According to PBE0-D3(BJ)//ωB97X-D3(BJ), H⁻ formation from gaseous SiH2(CF3) by electron-induced ion-pair dissociation, leaving SiH(CF3)⁺ (remark: not checked against measurements) has a thermochemical threshold energy at 0 K of 11.68 eV. At the rev-vdW-DF2 level, SiF2CH3* -> SiFCH3* + F* on δ-Ni2Si(100) with Ni termination, in the b < a < c setting (remark: this method missed its lab check) shows an activation barrier from the adsorbed reactant of 0.86 eV. According to DD-PBE0, an O vacancy holding two H in amorphous Ga-Zn oxide (Ga:Zn = 1:1) (mean over sites, Fermi level at the conduction band minimum, against ½O2 and ½H2) (remark: a learned potential made the glass; not checked against measurements) has a formation energy (charge +2) of 5.17 eV and a formation energy (charge 0) of 4.06 eV. At the r²SCAN+rVV10 level, lanthanum- and tantalum-codoped HfO2, space group Pbcn (No. 60), cation-site fractions 12.5% La and 12.5% Ta (zero stress, one Hf24La4Ta4O64 special quasirandom structure (SQS)) shows a mean Bader charge of La of 2.17 e, a mean Bader charge of Hf of 2.73 e, a mean Bader charge of Ta of 3.02 e and a mean Bader charge of O of -1.35 e. According to LC-ωPBE-D3(BJ)/SMD//B3LYP-D4, the Si–O bond-breaking step in the wet etching of SiO2 (modeled by the Si(OH)2F-OSiH3 cluster) by aqueous HF with H3PO4 (associative mechanism, 3 additional explicit waters, preformed etchant complex at 1 mol/L) (remark: this method missed its lab check; in ωB97M-V/SMD it lies below a neighboring minimum, so is no barrier from that side) has a Gibbs energy of the third transition state relative to the separated reactants (Si-O breaks, 25 °C) of 35.4 kJ/mol. According to DFT-PBEsol, the CsCl-type NiAl(110) / C54 TiSi2(001) junction (stacking order from bottom to top, 8:5 coincidence of surface cells, maximum strain 1.9%, 24° twist between close-packed rows of successive crystals, axes chosen so that a < b < c) (remark: the same calculation in r2SCAN missed its lab check; an idealized interface) has a work of adhesion (between the lower NiAl and the upper TiSi2) of 2.92 J/m². At the PBEsol on r²SCAN geometries level, the model's 2 Hf atoms bonded to four O and three W in the monoclinic HfO2(010) in a stack of monoclinic HfO2(010) between W(110) electrodes (remark: atoms' shifts narrowly missed their lab check; one small model of the interface; the shift's zero is unsure by a few tenths of an eV; the frozen core made Hf's shifts 21% too large in test molecules) shows a mean initial-state Hf 4f binding-energy shift (relative to the mean line 3 to 5.5 Å from the metal in the monoclinic HfO2(010)) of 0.17 eV, a lowest initial-state Hf 4f binding-energy shift (relative to the mean line 3 to 5.5 Å from the metal in the monoclinic HfO2(010)) of 0.08 eV and a highest initial-state Hf 4f binding-energy shift (relative to the mean line 3 to 5.5 Å from the metal in the monoclinic HfO2(010)) of 0.26 eV. At the DFT-PBEsol level, the band of the bend of NH bonded to two Si (the 2nd highest in wavenumber of 3 such; one mode per cell) at the reacting site after the step N-H* + SiMe2(NMe2)2 → N-SiMe2(NMe2)* + HNMe2 on β-Si3N4(0001) with NH2 and NH coverages of 6.0 and 6.0 nm⁻² (simulation cell of 1.5 nm²) (remark: not checked against measurements; the product may have lower forms) shows an infrared intensity (per cell, field normal to the surface) of 0.2 km/mol. According to scalar-relativistic r²SCAN, the isolated neutral Cd–W diatomic system (lowest state found, referenced to the free atoms) (remark: not checked against measurements) has an interaction energy (0.9 Å apart) of 423.2 eV and an interaction energy (1 Å apart) of 262.8 eV. According to DFT-HSE06, one F atom replacing one O atom in amorphous In-Zn oxide (In:Zn atomic ratio 1:5) (mean over 3 sites with 4 Zn around the defect's anion, Fermi level at the conduction band minimum, against ½F2 and ½O2) (remark: a learned potential made the glass; not checked against measurements) has a formation energy (charge +1) of -1.07 eV. At the DD-RSH-CAM level, chromium at an interstitial site (Cr(i)) in c-BN shows a distance from the Cr atom to its nearest neighbour, N (charge +3) of 1.85 Å, a distance from the Cr atom to its nearest neighbour, B (charge +2) of 1.83 Å, a distance from the Cr atom to its nearest neighbour, B (charge +1) of 1.78 Å, a distance from the Cr atom to its nearest neighbour, B (charge 0) of 1.77 Å and a distance from the Cr atom to its nearest neighbour, B (charge -2) of 1.81 Å. At the r²SCAN+rVV10 level, Et2O adsorbed on hydroxylated α-Al2O3(0001), with 15.3 bridging OH per nm² (molecular adsorbate, areal density 0.73 nm⁻²) shows a deformation energy of the surface of 0.03 eV, a deformation energy of the adsorbate of 0.07 eV, an interaction energy of the deformed adsorbate and surface of -0.80 eV and a nonlocal dispersion term of the adsorption energy of -0.33 eV. At the r²SCAN+rVV10 level, ZrO2 in space group Pca2₁ (No. 29) ((111) epitaxial film, -1% biaxial strain, polarization reversal of 32 formula units along the lowest path found without constraints) shows a volume per cation site (at the transition state) of 33.75 Å³ and a calculated band gap (at the transition state) of 4.50 eV. According to RPBE ΔSCF on r²SCAN+rVV10 geometries, a C atom (bonded to 3 H and N) of intact adsorbed HNEtMe on clean (010)-oriented NiSi surface (Pnma convention, b shorter than a and c) (adsorbed at an areal density of 0.89/nm²) (remark: not checked against measurements; the thin slab distorts; the surface is metastable, as it has a lower form) has a core-level C 1s binding-energy shift (relative to C bonded to 3 H and N in gaseous HNEtMe, after adding the adsorbate-free surface's work function) of -0.32 eV. At the r²SCAN+rVV10 level, the reaction AlMe2(OiPr) → AlMe(OiPr)* + Me* (AlMe2(OiPr) = isopropoxodimethylaluminium) at a full inhibitor layer of butanethiol (bound by BuSH → C4H9S* + ½ H2; 5.7 per nm²) on clean ruthenium (0001) surface (supercell area of 1.57 nm²) (remark: an unconfirmed saddle; the inhibitors move aside, over an unknown barrier) shows a Bader charge of the reacting Al atom at the transition state of 2.34 e and a Bader charge of the reacting C atom at the transition state of -0.36 e. According to HSE06 on r²SCAN geometries, an O atom (bonded to 1 In, 1 Ga and 2 Zn; 3.29 Å from the defect) at interstitial H (charge +1; as a hydroxyl; nearest metals Zn at 2.3 Å, Zn at 2.4 Å, Ga at 2.5 Å, Ga at 2.8 Å and In at 3.2 Å) in a-InGaZnO4 (cooling rate 270 K/ps) (remark: such values missed their lab check; a learned potential made the glass) has a quadrupole coupling C_Q of ¹⁷O of -3.93 MHz.